DFT results

HSE06 predicts that Ta4Rh4Ga2BiSb [I-4] has a lowest q = 0 optical phonon frequency ν_opt (minus sign if imaginary) of 97.10 1/cm.